cubic scandium dodecaboride, P = 4.5 GPa / HSE06 / calculated electronic band gap: 0.00 eV; vs measured: ScB12 (phase not stated) at ambient pressure: band gap 0 eV (a metal, no gap)